{"compound": "diamond-cubic germanium", "system": "Ge vacancy paired with an interstitial O atom, μ_tot(q = -1) = 1 μB, μ_tot(q = -2) = 0 μB", "method": "DFT-r2SCAN", "mass-weighted displacement ΔQ between charge states -1 and -2 [amu^½ Å]": 2.66, "maximum atomic displacement between charge states -1 and -2 [Å]": 0.22}
{"compound": "hydroxylated α-Al2O3(0001) surface with 15.3 bridging OH groups per nm²", "system": "band of the Al-O stretch of OH bonded to two Al and Hf (the higher in wavenumber of 2 such; one mode per cell) at the reacting site before the step O-H* + (O)2HfCl2* → (O)3HfCl* + HCl (earlier: HfCl4 binds at O-H and loses Cl as HCl, then the grafted group loses Cl as HCl to another O-H), 1.4 nm² surface cell", "method": "DFT-PBEsol", "average interatomic distance in the bonds that stretch [Å]": 1.823}
{"compound": "bulk ScF3", "space_group": "Pm-3m", "system": "etch reaction ScF3(s) + THF(g) → ScF3(THF)(g)", "method": "rev-vdW-DF2//r2SCAN+rVV10", "remark": "only r2SCAN+rVV10 has a lab check's verdict", "overall reaction energy per atom removed [eV]": 1.85}
{"compound": "Ti-alloyed polar Pca2₁ HfO2 with Ti on 6.25% of cation sites", "system": "(001)-oriented film at 0% epitaxial strain, biaxial, one Hf30Ti2O64 special quasirandom structure, uniform switching in which polar layers become spacers and vice versa", "method": "DFT (LDA)", "remark": "not checked against measurements", "polarization switching barrier [meV per formula unit]": 55.4, "energy of the switched state relative to the initial state, with the dopant sites unchanged [meV per formula unit]": 0.0, "P_s along c (ΔP/2) [μC/cm2]": 57.5}
{"compound": "a-InGaZnO (In:Ga:Zn = 2:1:3)", "system": "Ga atom (bonded to 5 O; 2.90 Å from the defect) at interstitial H (charge -1; as a hydroxyl; nearest metals Zn at 2.3 Å, In at 2.5 Å, Zn at 2.6 Å, In at 2.8 Å and In at 2.8 Å)", "method": "DFT-r2SCAN", "remark": "such values missed their lab check; a learned potential made the glass; it may ionize in a larger cell; metals trap two of the electrons, and in HSE06 such forms are almost never as stable as charge +1", "⁷¹Ga C_Q [MHz]": 17.2, "quadrupole asymmetry parameter η": 0.84}
{"compound": "amorphous In-Ga-Zn oxide (In:Ga:Zn = 1:2:1)", "system": "O atom (bonded to 2 Ga and 1 Zn; 3.33 Å from the defect) at interstitial H (charge +1; as a hydroxyl; nearest metals Ga at 2.5 Å, Ga at 2.5 Å, Zn at 2.9 Å, In at 3.0 Å and In at 4.0 Å)", "method": "HSE06 on r2SCAN geometries", "remark": "such values missed their lab check; a learned potential made the glass; includes a lasting rearrangement of the glass; the sign means little, as η is near 1", "electric quadrupole coupling constant C_Q of the O-17 nucleus [MHz]": -5.08}
{"compound": "Ni3Si (trinickel silicide)", "space_group": "Pm-3m, cubic", "system": "Na_i migration", "method": "optB86b-vdW on r2SCAN geometries", "remark": "not checked against measurements", "E_m (3D) [eV]": 1.58, "formation energy of the highest transition state for Na migration, referenced to bulk Na [eV]": 7.23}
{"compound": "a-InGaZnO (In:Ga:Zn = 3:1:1)", "system": "O atom (bonded to 1 In, 1 Ga and 1 Zn; 3.99 Å from the defect) at interstitial H (charge +1; as a hydroxyl; nearest metals In at 2.5 Å, Ga at 2.6 Å, In at 2.7 Å, In at 2.7 Å and In at 2.7 Å)", "method": "DFT-r2SCAN", "remark": "not checked against measurements; a learned potential made the glass; without the cell's charged background, about 0.2 eV higher per unit of positive charge; with the core hole its sign may differ", "O 1s binding energy shift without final-state effects, relative to the O average in the defect-free film [eV]": -0.16, "initial-state O 1s core-level shift (CLS) from the same atom's binding energy in the pristine structure [eV]": 0.04}
{"compound": "cubic yttria", "system": "Y-site Sb, Y site type: 6 × O at mean 2.28 Å, spin polarization 0 μB at q = -2 and 1 μB at q = -3", "method": "DD-r2SCAN", "remark": "a lower electronic state was found; it has rearranged away from the named sites; one charge is never the lowest (negative U); one vibration describes it poorly; such barriers missed their lab check, and real ones can be far lower", "classical electron capture barrier at charge -2 from the configuration coordinate diagram [eV]": 0.29}
{"compound": "regular In-O bond near the interface of Al2O3 on cation-terminated In0.5Ga0.5As(001)", "system": "0.5 Å into the amorphous Al2O3 from interface 1, the upper cation-terminated (001) face of In0.5Ga0.5As against Al2O3, total charge 0, reaction: In-O + H2O → In-OH + H-O", "method": "DFT-HSE06", "remark": "one path at one site in one model; the products have a lower arrangement; not checked against measurements", "FS energy referenced to the separated reactants, neutral site and gas-phase H2O [eV]": 0.40}
{"compound": "W2C", "space_group": "P-31m", "system": "interstitial Re", "method": "DFT-r2SCAN", "remark": "not checked against measurements", "solution energy of Re relative to bulk Re [eV]": 6.19}
{"compound": "diffusion of the pair of substitutional S and a vacancy on Al sites along the (112)[1-10] symmetric tilt grain boundary in θ-CuAl2", "method": "DFT-PBEsol", "remark": "not checked against measurements; the defect's lowest form includes an antisite, and might come apart; a path might leave an antisite behind; a lower path may exist", "[1-10] migration barrier [eV]": 1.25, "[11-1] migration barrier [eV]": 1.25, "excess migration barrier over bulk for the easiest direction [eV]": 0.39, "migration barrier in the easiest direction minus the bulk's, plus the segregation energy [eV]": -0.71}
{"compound": "MgZnO2 (Pmc2₁) with Nb replacing 3.12% of the Mg atoms, a dopant density of 6.6×10²⁰ cm⁻³", "system": "ordered alloy, periodic dopants in charge state q = 0, undoped lattice parameters from r2SCAN, w/o SOC", "method": "DFT-r2SCAN", "remark": "the same calculation in HSE06 missed its lab check", "calculated shift in bandgap energy from the undoped to the doped crystal (host-like band edges) [eV]": -0.026}
{"compound": "Cl loss from adsorbed CoCl2 to give CoCl* and Cl* on the Co/Si termination of CoSi(100) in the presence of preadsorbed Si (13.7 atoms nm⁻²)", "system": "supercell area of 1.17 nm²", "method": "optB88-vdW//rev-vdW-DF2", "remark": "this method puts whole depositions too far uphill; it may split as it lands; the surface itself rearranges; the layer rearranges into a higher form than its reference, and a lower one may exist", "reaction energy with each species adsorbed separately [eV]": -0.78}
{"compound": "amorphous In-Ga oxide (In:Ga = 1:1)", "system": "O atom (neighbours Ga at 1.88 Å (which has 4 O), Ga at 2.00 Å (6 O), In at 2.27 Å (6 O), In at 2.43 Å (6 O)), defect-free, quenched sample 6, 1 eV broadening, energy scale calibrated to ZnO's measured peak", "method": "r2SCAN with a full core hole", "remark": "not checked against measurements; a learned potential made the glass", "peak absorption cross section at the oxygen K edge (1st peak out of 2) [Mb]": 1.07, "absolute height of the 2nd of 2 peaks in the oxygen K-edge absorption spectrum [Mb]": 0.89}
{"compound": "bare anatase TiO2(101)", "system": "N atom (bonded to 2 H and C, and to Ti of the surface) of intact adsorbed aniline, coverage 0.86 per nm²", "method": "r2SCAN ΔSCF on r2SCAN+rVV10 geometries", "remark": "not checked against measurements", "N 1s binding energy shift relative to N bonded to 2 H and C in gas-phase aniline [eV]": 0.40, "initial-state part of the N 1s shift (relative to N bonded to 2 H and C in gaseous aniline) [eV]": 1.86, "final-state (screening) part of the N 1s shift (relative to N bonded to 2 H and C in gaseous aniline) [eV]": -1.46}